r2SCAN+rVV10 gives Ag3Te2S (space group Cmcm) a density of states at the Fermi level of 0.29 per eV per atom.
DFT (r2SCAN) predicts that La2InGa3 (space group Fmmm) has an elastic constant C11 of 152 GPa, an elastic constant C12 of 31.2 GPa, an elastic constant C13 of 43.4 GPa, an elastic constant C22 of 103 GPa, an elastic constant C23 of 32.0 GPa and an elastic constant C33 of 155 GPa.